Simulation summary

- zinc-blende ZnTe, Sn dopant on a Te site (SnTe), 1-in-16 replacement: DFT (PBEsol) (remark: doubtful) net spin magnetic moment per cell 0.226 Bohr magnetons, max. atomic spin moment m<sub>s</sub> 0.029 Bohr magnetons